First-principles data

Calculations on rutile TiO2 with 2 Nd for Ti and 1 O vacancy in 8 formula units (lowest arrangement found, stress-free, space group P1) with r²SCAN+rVV10 (remark: not checked against measurements; the rutile cell is partly reconstructed) yield an effective coordination number of Nd of 6, a largest displacement of Nd from its ideal site of 0.77 Å and a largest displacement of O from its ideal site of 0.75 Å.

Calculations on t-phase Hf$_{0.5}$Zr$_{0.5}$O$_2$ (P42/nmc) with 12.5% Nd (cation-site basis) and 3.12% compensating O vacancies (O-site basis) (fully relaxed, single Hf$_{14}$Zr$_{14}$Nd$_4$O$_{62}$ SQS) with r²SCAN+rVV10 yield an effective coordination number of Nd of 7.7, a mean bond length of Nd of 2.399 Å, an effective coordination number of Hf of 6.6, a mean bond length of Hf of 2.138 Å, an effective coordination number of Zr of 7.0 and a mean bond length of Zr of 2.163 Å.

With r²SCAN+rVV10, we obtain for t-phase ZrO$_2$ (P42/nmc) with 12.5% Nd (cation-site basis) and 3.12% compensating O vacancies (O-site basis) (fully relaxed, single Zr$_{28}$Nd$_4$O$_{62}$ SQS) an effective coordination number of Nd of 7.7, a mean bond length of Nd of 2.400 Å, an effective coordination number of Zr of 6.8, a mean bond length of Zr of 2.160 Å, an effective coordination number of O of 3.5 and a mean bond length of O of 2.178 Å.

Calculations on antipolar orthorhombic (Pbca) ZrO2 with Nd on 18.8% of the cation sites and compensating vacancies on 4.69% of the O sites (stress-free, one quasi-random Zr26Nd6O61 cell) with r²SCAN+rVV10 yield an effective coordination number of Nd of 7.1, a mean bond length of Nd of 2.395 Å, an effective coordination number of Zr of 6.5, a mean bond length of Zr of 2.143 Å, an effective coordination number of O of 3.3 and a mean bond length of O of 2.166 Å.

With r²SCAN+rVV10, we obtain for the 12-formula-unit anatase TiO$_2$ cell containing 2 Nd_Ti and 1 oxygen vacancy (V_O) (most stable of the configurations tested, unstressed, P1 space group) (remark: not checked against measurements; the anatase cell is partly reconstructed) an effective coordination number of Nd of 6.1, a largest displacement of Nd from its ideal site of 0.82 Å and a largest displacement of O from its ideal site of 1.39 Å.